PBEsol run on AlAs2Ga2P (space group Pm), magnesium at the aluminum position (next to 3 As and 1 P), 1-in-4 replacement finished: a-axis lattice constant = 6.921 Å, lattice parameter b = 3.924 Å, c lattice constant = 9.776 Å, mean distance between the dopant and its 4 nearest neighbours = 2.523 Å, change in average atomic volume = 1.111 %
PBE run on CdO2Zn (space group R3m), arsenic at the oxygen position (next to 3 Cd and 1 Zn), 1-in-14 replacement finished: a-axis lattice constant = 3.445 Å, c lattice constant = 17.73 Å, mean distance between the dopant and its 4 nearest neighbours = 2.503 Å, change in average atomic volume = 4.009 %
r2SCAN+rVV10 run on Ge2Bi2Se5 (space group P-3m1) finished: a-axis lattice constant = 4.062 Å, c lattice constant = 16.33 Å, crystal density = 6.819 g/cm³, average nearest-neighbor distance = 2.827 Å, mean interlayer distance = 16.33 Å
PBEsol run on K2NbO6Ta (space group Fm-3m) finished: a-axis lattice constant = 7.976 Å, crystal density = 5.864 g/cm³, average nearest-neighbor distance = 2.158 Å, average distance from K to its 12 nearest neighbors = 2.820 Å
PBE run on Ge7Si3 (space group Cm), Ga substituting for Si (site 2 of 3), 1 in 9 finished: a-axis lattice constant = 6.972 Å, lattice parameter b = 4.029 Å, c lattice constant = 16.49 Å, mean distance between the dopant and its 4 nearest neighbours = 2.464 Å, change in average atomic volume = 0.594 %
PBEsol run on cristobalite-like GeSe2 (space group I-42d), Al substituting for Ge, 25% Al finished: a-axis lattice constant = 5.560 Å, c lattice constant = 9.852 Å, mean distance between the dopant and its 4 nearest neighbours = 2.403 Å, change in average atomic volume = -4.842 %
PBE run on CSi2 (space group C2/m), arsenic at the silicon position (next to 1 C), 12.5% As doping finished: a-axis lattice constant = 11.41 Å, lattice parameter b = 3.308 Å, c lattice constant = 4.877 Å, mean dopant–nearest-neighbour distance = 2.154 Å, change in average atomic volume = 2.518 %
PBEsol run on Ca2Cd6SiGe (space group P4mm) finished: a-axis lattice constant = 6.169 Å, c lattice constant = 5.976 Å
r2SCAN+D3(BJ) run on MoReSe8W2 (space group Pmm2), phosphorus at the selenium position (site 1 of 4), 1-in-16 replacement finished: a-axis lattice constant = 3.309 Å, lattice parameter b = 12.77 Å, c lattice constant = 5.685 Å, mean distance between the dopant and its 3 nearest neighbours = 2.417 Å, change in average atomic volume = -2.114 %
PBE run on InGaAl2O6 (space group Cm) finished: a-axis lattice constant = 12.51 Å, lattice parameter b = 3.102 Å, c lattice constant = 5.902 Å, angle β between the conventional lattice vectors a and c = 102.8 °
PBE run on TaNb2N3 (space group P-6m2), Sb substituting for Nb, 1 in 8 finished: a-axis lattice constant = 2.970 Å, c lattice constant = 8.764 Å, mean distance between the dopant and its 6 nearest neighbours = 2.387 Å, change in average atomic volume = 2.056 %
r2SCAN run on InN2Sc (space group P3m1), carbon at the nitrogen position (next to 3 In and 1 Sc), 1-in-18 replacement finished: a-axis lattice constant = 3.565 Å, c lattice constant = 5.453 Å, mean distance between the dopant and its 4 nearest neighbours = 2.188 Å, change in average atomic volume = 0.482 %
PBEsol run on CdSeTeZn (space group Pmm2), bismuth at the selenium position, 25% Bi doping finished: a-axis lattice constant = 4.347 Å, lattice parameter b = 4.356 Å, c lattice constant = 6.073 Å, mean distance between the dopant and its 4 nearest neighbours = 2.717 Å, change in average atomic volume = 3.385 %
r2SCAN run on CsCl-type LiHg (space group Pm-3m) finished: a-axis lattice constant = 3.285 Å [measured: a = 3.29 Å (CsCl type, 298 K)]
LDA run on δ3-MoN finished: a-axis lattice constant = 5.660 Å, c lattice constant = 5.597 Å [measured: a = 5.725, c = 5.608 Å (hexagonal, N superlattice)]
PBE run on cubic O3SrTi (space group Pm-3m), potassium at the strontium position, 1-in-7 replacement finished: a-axis lattice constant = 3.944 Å, mean distance between the dopant and its 12 nearest neighbours = 2.840 Å, change in average atomic volume = 0.219 %
PBE+D3(BJ) run on Mo3S6Se2W (space group P3m1) finished: a-axis lattice constant = 3.179 Å, c lattice constant = 24.49 Å
PBE run on CuGaTe2 (space group R-3m), silver at the copper position, 1-in-7 replacement finished: a-axis lattice constant = 4.058 Å, c lattice constant = 19.74 Å, mean distance between the dopant and its 6 nearest neighbours = 2.902 Å, change in average atomic volume = 1.346 %
PBEsol run on Fe3Sn (space group Fm-3m) finished: a-axis lattice constant = 5.915 Å
PBE run on AgAu (space group R-3m) finished: a-axis lattice constant = 2.914 Å, c lattice constant = 29.12 Å, crystal density = 14.18 g/cm³, average nearest-neighbor distance = 2.914 Å, minimum interatomic distance = 2.914 Å
PBEsol run on SiZr2 (space group I4/mcm), tantalum at the zirconium position, 6.25% Ta doping finished: a-axis lattice constant = 6.526 Å, c lattice constant = 5.253 Å, mean distance between the dopant and its 15 nearest neighbours = 3.149 Å, change in average atomic volume = -1.252 %
PBE run on normal spinel Mg2O4Ti finished: a-axis lattice constant = 8.461 Å [measured: a = 8.442 Å (qandilite, powder, 298 K, XRD Rietveld)]
PBEsol run on Ge2N2O (space group Cc) finished: a-axis lattice constant = 9.860 Å, lattice parameter b = 5.412 Å, c lattice constant = 5.907 Å, crystal density = 4.723 g/cm³, average nearest-neighbor distance = 1.801 Å, angle β between the conventional lattice vectors a and c = 122.4 °
LDA run on C3NbTaTi (space group P3m1) finished: a-axis lattice constant = 3.096 Å, c lattice constant = 7.551 Å, crystal density = 9.478 g/cm³, average nearest-neighbor distance = 2.176 Å, minimum interatomic distance = 2.154 Å